DFT results

[r2SCAN] HfTiRh2 in P4/mmm: cohesive energy per atom with spin-orbit coupling (SOC) = 6.11 eV/atom